We ran HSE06 on r2SCAN geometries on an O atom (bonded to 2 In and 2 Zn; 2.64 Å from the defect) at an O vacancy holding one H (charge -1; as H on metal; the missing O was bonded to 3 In; nearest metals In at 1.6 Å, In at 2.1 Å, In at 2.2 Å, Ga at 2.9 Å and Ga at 3.5 Å) in amorphous InGaZnO4 cooled from the melt at 3 K/ps (remark: such values missed their lab check; a learned potential made the glass; metals trap two of the electrons, and in HSE06 such forms are almost never as stable as charge +1) and found that its oxygen-17 quadrupolar coupling C_Q is 1.48 MHz.